Cu₂TiZn₃ (P4/mmm) / r²SCAN / enthalpy of formation -0.17 eV atom⁻¹
Br₆LiPuSr (P3̄1c) / r²SCAN+rVV10 / enthalpy of formation -2.02 eV atom⁻¹
CeCu₂Zn₃ (P6/mmm) / r²SCAN / enthalpy of formation -0.29 eV atom⁻¹
CoRhY₂Zn (Imm2) / r²SCAN / enthalpy of formation -0.48 eV atom⁻¹
BiSeTe₂Y₄ (P2/m) / r²SCAN+rVV10 / enthalpy of formation -1.57 eV atom⁻¹
ordered NiSe₀.₅S₀.₅ (I4̄2d) / r²SCAN / enthalpy of formation -0.33 eV atom⁻¹
AtTe₄V (P1̄) / r²SCAN+rVV10 / enthalpy of formation -0.23 eV atom⁻¹
As₅Rh₅V₄ (I4̄) / r²SCAN / enthalpy of formation -0.53 eV atom⁻¹